compound & space group & system & functional & remark & result \\
\hline
gas-phase reaction Be(NMe2)2 → Be(NMe2) + NMe2 & - & - & CCSD(T)//PBE0-D3(BJ) & not checked against measurements & bond dissociation enthalpy at 298 K 429.7 kJ/mol \\
c-Si & - & C(Si)-H(i) complex, lowest-energy structure taken separately for each charge & HSE06 hybrid DFT & - & transition level above valence band (0/-1) 1.09 eV; pressure coefficient of the transition level's height above the valence band (0/-1) -12 meV/GPa; pressure coefficient of the transition level's depth below the conduction band (0/-1) -6 meV/GPa \\
one Hf atom on defect-free freestanding single-layer 1H-NbS2 & - & at the site where it adsorbs & rev-vdW-DF2 & the same calculation in r2SCAN+rVV10 missed its lab check & distance from the sheet's mid-plane 2.46 Å \\
amorphous SiO2 with a methylated surface, used as a model of SiOCH, having 2.8 Si-CH3 and 1.4 OH per square nanometer & - & reaction O-H* + B2H6 → O-BH2* + BH3* + H2 (with further changes of bonds), cell footprint 1.45 nm², gas pressure set to 10 Pa & transition-state theory on r2SCAN+rVV10 & not checked against measurements; one patch of a glass that a learned potential made; other bonds change too; the slab may have a lower form & Arrhenius activation energy of desorption of the gaseous product (250 °C) 0.19 eV; log10 of the prefactor of desorption of the gaseous product in s⁻¹ (250 °C) 12.8; log10 of the rate constant of desorption of the gaseous product in s⁻¹ (250 °C) 10.9 \\
Ta in place of one W atom 3.1 Å below the Si-terminated tetragonal WSi2(112) surface & - & - & RPBE on rescaled rev-vdW-DF2 geometries & the same calculation in rev-vdW-DF2 missed its lab check on pure metals & substitution energy (Ta taken from solid Ta, W returned to solid W) -0.08 eV; segregation energy (from the like site 5.1 Å deep, negative if this site is favored) -0.02 eV \\
the reaction Al(CH3CH(CH3)O)I* → Al(CH3CH(CH3)O)* + I* on Al-terminated γ-TiAl(110) & - & - & harmonic transition-state theory on RPBE//rev-vdW-DF2 & - & log10 of the forward rate constant in s⁻¹ (200 °C) 5.1; log10 of the forward rate constant in s⁻¹ (300 °C) 6.4; log10 of the forward rate constant in s⁻¹ (400 °C) 7.3; log10 of the backward rate constant in s⁻¹ (300 °C, per site at unit coverages) 9.7 \\
Ru(acac)2(CO)2 adsorbed on Ru(10-15) & - & acac: acetylacetonate & detailed balance with unit sticking on r2SCAN+rVV10//rev-vdW-DF2 & the same calculation in rev-vdW-DF2 missed its lab check on binding energies; some starts fell apart, so it may be short-lived & log10 of the desorption rate constant in s⁻¹ (200 °C) -23.9; log10 of the desorption rate constant in s⁻¹ (300 °C) -16.0; log10 of the desorption rate constant in s⁻¹ (400 °C) -10.5 \\
α-AlF3 & R-3c & La(Al), at the chemical-potential limit giving the lowest formation energy, Δμ(La) = -2.52 eV, Δμ(Al) = 0 eV (elemental references) & r2SCAN with HSE06 band edges & not converged with the cell's size; not checked against measurements & formation energy with Fermi level at valence band top (charge 0) 3.08 eV \\
gaseous AlMe2(NH3) & - & name: amminedimethylaluminium & ωB97M-V//ωB97X-D3(BJ) & not checked against measurements & vertical ionization energy 5.69 eV; adiabatic ionization energy 4.73 eV; vertical electron affinity 0.13 eV; adiabatic electron affinity 0.33 eV; anion vertical detachment energy 0.49 eV \\
m-HfO2 & - & N(i), charge 0, spin 1/2, about C1 symmetry, nucleus: N with 1 O at 1.39 Å and 3 Hf at 2.19 to 2.77 Å, part of the defect and with the most spin & HSE06 hybrid DFT & - & principal ¹⁴N hyperfine value (smallest in size) -11.6 MHz; principal ¹⁴N hyperfine value (middle in size) -14.4 MHz; principal ¹⁴N hyperfine value (largest in size) 102 MHz; core-polarization part of the isotropic ¹⁴N hyperfine coupling -38.2 MHz \\
alpha-Al2O3 & R-3c & Pt(Al), at the chemical-potential limit giving the lowest formation energy, Δμ(Pt) = 0 eV, Δμ(Al) = -6.62 eV (elemental references) & r2SCAN with HSE06 band edges & an unsure finite-size correction; not checked against measurements & formation energy with Fermi level at valence band top (charge -3) 20.03 eV \\
amorphous InGaZnO4 (cooled at 3 K/ps) & - & In atom (bonded to 6 O; 3.43 Å from the defect) at an O vacancy holding two H (charge 0; as two H on metals; the missing O was bonded to 3 Ga; nearest metals Ga at 1.6 Å, Ga at 2.1 Å, Ga at 2.8 Å, Ga at 2.9 Å and Zn at 3.3 Å) & LAK on r2SCAN geometries & such values missed their lab check, which had only other elements; a learned potential made the glass; includes a lasting rearrangement of the glass & quadrupole coupling C_Q of ¹¹⁵In -154 MHz \\
AlOs & Pm-3m & 0.2 at.% Os-rich & RPBE + transition-state theory with r2SCAN vibrations & the same calculation in r2SCAN missed its lab check on diffusion in compounds; a lower path may exist; uses lower magnetic states in which it wasn't relaxed & Arrhenius activation energy at 300 °C of the net-transport (not tracer) diffusivity of Al 3.50 eV; log10 of the net-transport (not tracer) diffusivity of Al in cm²/s at 100 °C -53.8; log10 of the net-transport (not tracer) diffusivity of Al in cm²/s at 300 °C -37.3; log10 of the net-transport (not tracer) diffusivity of Al in cm²/s at 400 °C -32.7 \\
gaseous Ge(OMe)2 & - & name: dimethoxogermanium & ωB97M-V//ωB97X-D3(BJ) & not checked against measurements & vertical ionization energy 9.72 eV; adiabatic ionization energy (the cation is rearranged) 8.87 eV; adiabatic electron affinity 0.20 eV; anion vertical detachment energy 0.72 eV \\
dissociative electron attachment to gas-phase SiCl3(NCO) forming NCO⁻ and SiCl3 & - & - & PBE0-D3(BJ)//ωB97X-D3(BJ) & not checked against measurements & thermochemical threshold energy at 0 K 1.53 eV \\
monoclinic ZrO2 & - & Ta(Zr)-H(i) complex, charge 0, C1 symmetry, local vibrational mode: the 2nd highest of 3 & r2SCAN meta-GGA & - & share of the mode's kinetic energy (on the defect's H) 0.95; share of the mode's kinetic energy (on an O 2.14 Å from the defect's H) 0.03 \\